DFT results

Br6 Ca1 Cs2 Pb1 (space group Fm-3m, no. 225)
functional: rSCAN
computed minimum direct band gap: 4.163 eV

MgNa2SnSe4 (space group I-4), on the lattice of MgAg2SnSe4
functional: DFT (PBEsol)
computed minimum direct band gap: 2.017 eV

Ba2Li2HfS5 (space group C2/m)
functional: HSE06 hybrid DFT
computed minimum direct band gap: 2.407 eV

Cu1 In2 Na1 Se2 Te2 (space group C2, no. 5)
functional: DFT (PBEsol)
computed minimum direct band gap: 0.245 eV

tetragonal calcium titanate (space group I4/mcm, no. 140), biaxially strained by -3% in the (001) plane
functional: PBEsol+U
computed minimum direct band gap: 2.900 eV
expt.: unstrained CaTiO3 (orthorhombic perovskite, Pnma): smallest direct gap 3.5 eV (Gamma-Gamma, approximate)

Hf1 S1 Se1 (space group C2/m, no. 12), pressure: 6 GPa
functional: B1WC
computed minimum direct band gap: 1.008 eV

Ca₂CN₂H₂ (space group P-3m1, no. 164)
functional: DFT (PBEsol)
computed minimum direct band gap: 3.627 eV

Pt1 S6 Se2 Zr3 (space group R-3m, no. 166), +1.6% uniaxial deformation along [0001]
functional: DFT (PBEsol)
remark: doubtful: the gap is so narrow that the bands may be crossed or inverted
computed minimum direct band gap: 0.357 eV

Be3 Cd1 S3 Se1 (space group Pmm2, no. 25)
functional: r2SCAN meta-GGA
computed minimum direct band gap: 3.121 eV

rhombohedral sulfur (space group R-3, no. 148)
functional: optPBE-vdW
computed minimum direct band gap: 2.099 eV

Sr5N2Se2 (space group C2/m), at 6 GPa
functional: N12-SX
computed minimum direct band gap: 2.014 eV

Ge2 Se1 Te1, sheet, both in-plane lattice constants changed by -0.75%
functional: GW (G₀W₀@r2SCAN)
computed minimum direct band gap: 0.974 eV